| crystal | system | functional | remark | loss of infrared intensity per cell, expressed as that of a single line of equal height [km/mol] |
|---|---|---|---|---|
| hydroxylated m-HfO2(-111) with 2.3 terminal and 2.3 bridging OH groups per nm² | loss peak (mostly the O-H stretch of OH bonded to two Hf) in the infrared difference spectrum (after less before, reacting groups only, field normal to the surface, 20 cm-1 line width) of the step O-H* + RuCp2 → O-Ru(C5H5)* + CpH, supercell cross-section 1.3 nm² | r2SCAN+rVV10 | not checked against measurements; the product may have lower forms | 8.2 |